Calculated properties

HfZrO4 (Pc), substitutional nitrogen on the oxygen site (NO), at an O site coordinated by 2 Hf and 1 Zr (mean distance 2.11 Å), magnetic moment 1 μB in charge state +2 and 0 μB in charge state +1, metastable configuration in charge state +1 by DD-r2SCAN => generalized coordinate change ΔQ, charge states +2/+1 2.69 amu^½ Å, largest shift in atomic position between the relaxed +2 and +1 charge states 0.23 Å